Simulation summary

At the PBE+D3(BJ) level, MoReSe8W2 in P3m1 (-1.5% biaxial strain in the (10-10) plane) shows a density of states within about 0.4 eV of the Fermi level of 0.249 states/eV per atom, a largest spin moment on one atom of 0.001 μB, an energy relative to the unstrained cell of 4.189 meV/atom and a mean in-plane stress, positive in tension of -2.202 GPa.

At the DFT-LDA level, C4Mo3Si2Ti3 in P3m1 shows a density of states within about 0.4 eV of the Fermi level of 0.500 states/eV per atom.

According to AM05, Hf2ZrNbO8 in C222 has a density of states within about 0.4 eV of the Fermi level of 0.508 states/eV per atom.

According to rev-vdW-DF2, C5Ge3Si4Sn4 in P3m1 (+2.25% biaxial strain in the (10-10) plane, other dimensions held) has a density of states within about 0.4 eV of the Fermi level of 0.150 states/eV per atom, an energy relative to the unstrained cell of 8.098 meV/atom and a mean in-plane stress, positive in tension of 3.051 GPa.